substitutional P on the Ni site at the Σ3 (112)[1-10] symmetric tilt grain boundary of CsCl-type NiAl, one Ni atom replaced by solute per 0.80 nm² of GB, 0.6 Å from the boundary plane
functional: r2SCAN
remark: not checked against measurements
impurity segregation energy with respect to a substitutional lattice site in bulk NiAl (negative if bound): -0.80 eV